BeCrSnF₆ [P1, No. 1] by r²SCAN+U+rVV10 => mean Bader charge (Be) 1.78 e, mean Bader charge (Cr) 1.61 e, mean Bader charge (Sn) 1.65 e, mean Bader charge (F) -0.84 e
Sc₂AsTe [R3̄m, No. 166] by r²SCAN => mean Bader charge (Sc) 1.61 e, mean Bader charge (As) -1.89 e, mean Bader charge (Te) -1.33 e
Li₆PuO₆ [R3̄m, No. 166] by r²SCAN+U => mean Bader charge (Li) 0.89 e, mean Bader charge (Pu) 2.65 e, mean Bader charge (O) -1.33 e
CaCuSb [P6̄m2, No. 187] by r²SCAN => mean Bader charge (Ca) 1.44 e, mean Bader charge (Cu) -0.30 e, mean Bader charge (Sb) -1.14 e
Sc5Co4Zn [P4/mmm] by r²SCAN => mean Bader charge (Sc) 1.43 e, mean Bader charge (Co) -1.49 e, mean Bader charge (Zn) -1.18 e
Ca₂Co₂Si₂C [C2/m, No. 12] by r²SCAN => mean Bader charge (Ca) 1.37 e, mean Bader charge (Co) -0.35 e, mean Bader charge (Si) -0.45 e, mean Bader charge (C) -1.14 e
ZnMnIn2F6 [Fm-3m] by r²SCAN+U => mean Bader charge (Zn) 1.51 e, mean Bader charge (Mn) 1.65 e, mean Bader charge (In) 0.95 e, mean Bader charge (F) -0.84 e
Tl₂AgCu₂F₇ [I4/mmm, No. 139] by r²SCAN+U => mean Bader charge (Tl) 0.87 e, mean Bader charge (Ag) 0.82 e, mean Bader charge (Cu) 1.44 e, mean Bader charge (F) -0.78 e
Rb3Tl3CaCl8 [R-3m] by r²SCAN+rVV10 => mean Bader charge (Rb) 0.86 e, mean Bader charge (Tl) 0.74 e, mean Bader charge (Ca) 1.60 e, mean Bader charge (Cl) -0.80 e
Ca3Au3In [Pnma] by r²SCAN => mean Bader charge (Ca) 1.40 e, mean Bader charge (Au) -1.36 e, mean Bader charge (In) -0.12 e
ordered Cs₀.₇₅K₀.₂₅Br [Cmmm, No. 65] by r²SCAN+rVV10 => mean Bader charge (Cs) 0.83 e, mean Bader charge (K) 0.86 e, mean Bader charge (Br) -0.84 e
GePS [Pnna] by r²SCAN+rVV10 => mean Bader charge (Ge) 1.02 e, mean Bader charge (P) -0.28 e, mean Bader charge (S) -0.74 e
Ti₂CoIrAs₂ [Pm, No. 6] by r²SCAN => mean Bader charge (Ti) 1.47 e, mean Bader charge (Co) -0.62 e, mean Bader charge (Ir) -1.22 e, mean Bader charge (As) -0.55 e
Ca₂Pt₂In₃ [C2/m, No. 12] by r²SCAN => mean Bader charge (Ca) 1.39 e, mean Bader charge (Pt) -1.57 e, mean Bader charge (In) 0.11 e
Ag2Ga [P-62m] by r²SCAN => mean Bader charge (Ag) -0.10 e, mean Bader charge (Ga) 0.21 e
La₆Ag₅Zn [Immm, No. 71] by r²SCAN => mean Bader charge (La) 1.30 e, mean Bader charge (Ag) -1.32 e, mean Bader charge (Zn) -1.17 e
Cs₂Pt₃USe₆ [Fmmm, No. 69] by r²SCAN+rVV10 => mean Bader charge (Cs) 0.81 e, mean Bader charge (Pt) -0.07 e, mean Bader charge (U) 1.96 e, mean Bader charge (Se) -0.56 e
SnNb₅Se₈ [C2/m, No. 12] by r²SCAN => mean Bader charge (Sn) 0.73 e, mean Bader charge (Nb) 1.32 e, mean Bader charge (Se) -0.92 e
Na₄ZnP₂ [R3̄m, No. 166] by r²SCAN+rVV10 => mean Bader charge (Na) 0.81 e, mean Bader charge (Zn) 0.11 e, mean Bader charge (P) -1.68 e
SnIBr [P3m1] by r²SCAN+rVV10 => mean Bader charge (Sn) 1.07 e, mean Bader charge (I) -0.47 e, mean Bader charge (Br) -0.60 e
NpAsP [P4/nmm, No. 129] by r²SCAN => mean Bader charge (Np) 1.66 e, mean Bader charge (As) -0.45 e, mean Bader charge (P) -1.21 e
Fe₄Pt₅Ga [P4/mmm, No. 123] by r²SCAN => mean Bader charge (Fe) 0.78 e, mean Bader charge (Pt) -0.79 e, mean Bader charge (Ga) 0.82 e
ordered InSb₀.₂₅As₀.₇₅ [P4̄3m, No. 215] by r²SCAN+rVV10 => mean Bader charge (In) 0.76 e, mean Bader charge (Sb) -0.56 e, mean Bader charge (As) -0.82 e
Ba₂GeIr₃O₁₂ [R3̄m, No. 166] by r²SCAN => mean Bader charge (Ba) 1.70 e, mean Bader charge (Ge) 2.60 e, mean Bader charge (Ir) 2.17 e, mean Bader charge (O) -1.04 e